## BaPbSn$_2$O$_6$ [P4/mmm]
mBJ results
remark: doubtful
hole mass (harmonic mean over directions): 1.545 m_e